First-principles data

[r²SCAN] RbBi2F8 (C2/m): free-carrier plasma frequency = 1.70 eV, Fermi-surface rms average of vF = 2.68 ×10⁵ m/s, ρ0λ product = 47.7 ×10⁻¹⁶ Ω m², minimum plasma energy ħω_p = 1.00 eV, ωp,max = 2.46 eV, ρλ product along the best axis = 23.2 ×10⁻¹⁶ Ω m²
[r²SCAN] Pd4AgSb (C2/m), 121Sb Mössbauer spectrum: Sb Mössbauer shift δ (w.r.t. InSb) = 1.01 mm/s, nuclear quadrupole coupling constant of antimony = -2.61 mm/s, principal EFG component Vzz at the Sb site = 5.94 ×10²¹ V/m², asymmetry parameter of the electric field gradient at Sb = 0.27
[r²SCAN] Pd3 Rh1 (I4/mmm, no. 139): Bader partial charge averaged over Rh sites = 0.13 e, Bader partial charge averaged over Pd sites = -0.04 e
[r2SCAN shifted to the HSE06 gap] As1 Ca1 Li1 (Pnma, no. 62): na(589 nm) = 3.22, refractive index for 589 nm light polarised parallel to the b-axis = 3.16, index of refraction along c at a wavelength of 589 nm = 3.17
[r²SCAN] Cu2 Nb1 Ti2 Zn2 (C2/m, no. 12): average volume per atom = 14.6 Å3/atom
[r2SCAN+rVV10] Cs2Li2PaSe4 (C2/m): pressure coefficient of the band gap dE_g/dP = -27.1 meV/GPa, calculated change in band gap per unit volumetric strain = 0.85 eV, calculated hydrostatic deformation potential of the lowest direct gap (dE/d ln V) = 0.84 eV, logarithmic volume derivative of the magnetic moment = 0.14, bulk modulus −V(∂P/∂V) = 31.2 GPa
[r2SCAN+rVV10 shifted to the HSE06 gap] Sr3AlAs3 (Pnma): zero-frequency electronic refractive index = 2.87, optical permittivity ε_opt = 8.21, index of refraction n for 589 nm light = 3.31, static electronic birefringence = 0.072, optical birefringence at 589 nm = 0.097, optical absorption edge at 1 μm⁻¹ (direct transitions only) = 1.49 eV
[r²SCAN] Ir1 Sn1 (P6/mmm, no. 191): small-sphere absorption in water over the 400–700 nm range = 16 μm²/μm³, small-sphere absorption in water over the 700–1350 nm range = 2.5 μm²/μm³
[r²SCAN] Mg8 Pd2 Sn3 (Cmmm, no. 65): reflectivity at 450 nm = 66 %, reflectivity at 550 nm = 69 %, reflectivity at 633 nm = 70 %, reflectivity at 650 nm = 70 %
[r²SCAN] Na3LiMo2O8·6H2O (R3c, no. 161): distance between the nearest oxygen and hydrogen atoms = 0.97 Å, distance between the nearest molybdenum and oxygen atoms = 1.74 Å, distance between the nearest lithium and oxygen atoms = 1.89 Å, distance between the nearest sodium and oxygen atoms = 2.38 Å
[r²SCAN] C4 Fe1 Yb2 (Ibam, no. 72): shear modulus = 56.6 GPa, Young modulus = 144 GPa, Poisson's ratio = 0.27, volumetric mass density = 8.29 g/cm3, bulk modulus −V(∂P/∂V) = 103 GPa, universal elastic anisotropy index = 1.1
[r²SCAN] Co1 Pd1 Sc1 Sn1 (F-43m, no. 216): modulus of the Co atomic spin moment with SO coupling = 1.71 μ_B